[DFT (r2SCAN)] SnHgNaRbTe4 (C2, No. 5): total magnetic moment per atom = 0.00 μB/atom
[hybrid DFT (HSE06)] In2ZnRbP3 (Ama2, No. 40), temperature: 300: κL along c at 300 K (HSE06, phonon BTE) = 1.16 W m⁻¹ K⁻¹
[r2SCAN+rVV10] WMoTe2S2 (Pmma): volume per atom = 21.9 Å^3/atom
[DFT (r2SCAN)] Al3Au4 (Im-3m, No. 229): formation enthalpy = -0.32 eV atom⁻¹
[DFT (r2SCAN)] GaInZn2Li2P4 (P-4m2, No. 115): mean free path above which phonons carry half of the heat at 300 K (Boltzmann transport, r²SCAN) = 177.9 nm, four-phonon scattering fraction for heat-carrying modes at 300 K from the Boltzmann transport equation with r2SCAN = 7.3 %
[hybrid DFT (HSE06)] zinc-blende boron phosphide: ε_inf = 8.35, wavenumber of the lowest optical phonon at the Γ point = 843 cm^-1, highest zone-centre phonon wavenumber with the longitudinal-optical (LO) correction = 847 cm^-1; vs experiment: electronic permittivity 8.6 (zincblende)
[DFT (r2SCAN)] Nb19Ge5 (P-3), (11-22) surface: surface energy γ = 2.29 J m⁻²
[r2SCAN+U] MgCoMo4O8 (F-43m): total magnetic moment per atom = 0.00 μB/atom